First-principles data

## ordered Zr0.5Hf0.5O2 (P-4m2, no. 115), +2% biaxial strain in the (001) plane, other dimensions held
GGA-PBE results
mean distance to the nearest neighbour: 2.093 Å
shortest distance from Zr to its first shell of neighbours: 2.096 Å
longest distance from Zr to its first shell of neighbours: 2.096 Å

## TiVC2 (R-3m, no. 166), +2% biaxial strain in the (11-20) plane, other dimensions held
r²SCAN results
mean distance to the nearest neighbour: 2.125 Å
shortest distance from Ti to its first shell of neighbours: 2.167 Å
longest distance from Ti to its first shell of neighbours: 2.187 Å